r2SCAN+U gives a random alloy of Ni2Ge0.75Fe0.25O4 (Fd-3m) a volume of 10.0 Å³/atom.

r2SCAN+rVV10 with HSE06 band edges predicts that the S vacancy in BPS$_{4}$ (boron thiophosphate) (I222) (at the chemical potential limit most favorable to the defect) (remark: further charges may be stable) has a formation energy with Fermi level in mid gap of 1.31 eV.